DFT results

| Formula | Space group | Case | Method | Defect formation energy [eV] |
|---|---|---|---|---|
| ordered In$_{0.5}$Ga$_{0.5}$P | P3m1, #156 | neutral P vacancy defect ($\mathrm{v_{P}}$) (next to 3 Ga and 1 In), pure-element reservoirs, 36-atom supercell | PET-OMat-S (machine-learned potential) | 2.75 |